At the RPBE level, orthorhombic Cs$_{2}$MgSe$_{8}$Sn$_{3}$ [P2$_{1}$2$_{1}$2$_{1}$] (remark: it relaxed far from the starting structure) shows a formation energy of -0.76 eV/atom.
According to r²SCAN, cotunnite-type SrH2 [Pnma] has a formation energy of -0.66 eV/atom. In the lab, it shows a formation enthalpy of -43 kcal/mol (298 K).
At the HSEsol level, cubic Ba$_{2}$O$_{6}$TaYb [Fm$\bar{3}$m] shows a formation energy of -3.31 eV/atom.
At the HSE06 level, monoclinic EuKS$_{4}$Si [P2$_{1}$] shows a formation energy of -1.38 eV/atom.